When NbAu2 [P6/mmm] is calculated with RPBE (remark: not checked against measurements; the lattice has imaginary phonons at 295 K in one or more functionals), the Fermi surface area (both spin channels included) is 17.2 Å⁻², the mean Fermi velocity v_F is 6.95 ×10⁵ m/s and the electronic density of states at the Fermi energy, N(E_F) is 0.312 states/(eV atom).
We ran HSE06 hybrid DFT on the V_Zr center (V = vanadium) in free-standing monolayer ZrS2 (1T polytype) (remark: such values missed their lab check) and found that its transition level ε(2+/0) measured from the VBM is 0.22 eV, its transition level ε(2+/0) measured down from the CBM is 1.83 eV and its absolute (+2/0) transition level (vacuum level = 0) is -6.89 eV.
When tetrakis(dimethylamido)hafnium adsorbed on a full inhibitor layer of aniline (bound by aniline + OH* → C6H6N* + H2O; 4.2 per nm²), less one molecule per cell, on amorphous HfO2 surface bearing 6.7 OH groups per nm² (1.19 nm² supercell) is calculated with ωB97M-V//r2SCAN+rVV10 (remark: not checked against measurements; one patch of a glass that a learned potential made), the adsorption energy for molecular (undissociated) adsorption, negative if favourable is -1.10 eV.
When an unsupported 2-cation-layer ZrO2 (100) slab cleaved from the cubic Fm-3m phase (unpassivated, symmetry enforced) is calculated with one-shot HSE06 on r2SCAN+rVV10 orbitals and geometries (remark: not checked against measurements), the ΔE_bulk of the parent phase relative to the m-phase (P21/c) is 174.4 meV per cation.
When the reaction O-H* + SiMe2Cl2 → O-SiMe2Cl* + HCl (SiMe2Cl2 = dichlorodimethylsilane) on amorphous SiO2 surface bearing 4.1 OH groups per nm² (1.45 nm² supercell) is calculated with r2SCAN+rVV10 (remark: not checked against measurements; one patch of a glass that a learned potential made; the reference surface relaxed to a lower form; the slab has a lower form), the reaction energy from the separated reactants to the adsorbed products is -0.63 eV, the ΔE_r for non-interacting reactants going to non-interacting products is -0.33 eV and the ΔE_des (gaseous product) is 0.30 eV.
We ran r2SCAN meta-GGA on an In atom (bonded to 4 O; to 5 O without the defect; 3.85 Å from the defect) at an O vacancy (charge +2; the missing O was bonded to 1 In, 1 Ga and 2 Zn; nearest metals Zn at 2.2 Å, In at 2.5 Å, Ga at 2.7 Å, Zn at 3.0 Å and In at 3.5 Å) in amorphous InGaZnO4 (cooled at 3 K/ps) (remark: not checked against measurements; a learned potential made the glass; includes a lasting rearrangement of the glass; without the cell's charged background, about 0.2 eV higher per unit of positive charge; with the core hole its sign may differ) and found that its initial-state ΔBE(In 1s) vs. the In mean in the defect-free film is -0.01 eV and its initial-state ΔBE(In 1s) vs. the same atom without the defect is 0.13 eV.
When the gas-phase reaction Al(C2H5)Br2 → Al(CH2)Br2 + CH3 is calculated with PBE0-D3(BJ) (remark: not checked against measurements), the ΔH_298K of reaction is 344.9 kJ mol⁻¹ and the reaction entropy at 298 K and 1 bar is 161 J/(mol K).
When gaseous WBr4⁺ (doublet, cation of: tungsten tetrabromide) is calculated with ωB97X-D3(BJ), the Hirshfeld charge of the tungsten atom is 0.49 e, the Hirshfeld atomic charge of each Br is 0.13 e, the net Hirshfeld spin population at the W site is 0.72 and the Hirshfeld spin population on each Br atom is 0.07.